Computed values

GaN, Mn–Sc defect pair (MnGa–ScGa), charge +2, spin 1, about Cs symmetry, nucleus: Mn with 4 N at 1.78 to 1.81 Å, part of the defect and with the most spin
functional: hybrid DFT (HSE06)
remark: transition-metal guests' couplings missed their lab check; the orbital term is left out, and may be large
⁵⁵Mn principal hyperfine coupling constant of smallest magnitude: -64.5 MHz
intermediate-magnitude principal value of the ⁵⁵Mn hyperfine tensor: -68.8 MHz
strongest principal component of the manganese-55 hyperfine interaction: -84.8 MHz
⁵⁵Mn A_iso (core-polarisation contribution): -270 MHz